Computed values

crystal, symmetry, system, functional, remark, result
Mg2SbAsTe4Br2, Cm, -, GAM, doubtful, average electron effective mass 0.32 m0
Au2ScMg, P63/mmc, -, HSEsol, -, computed electronic band gap 0.00 eV
Ga6FeY2, -, "slab cut parallel to the (111) plane, about 15 Å thick (on the ordered crystal's own axes)", r2SCAN, -, total magnetic moment per atom 0.25 μ_B/atom
Sc5Au4In, P4/mmm, -, PBEsol, -, volume per atom 19.5 Å3/atom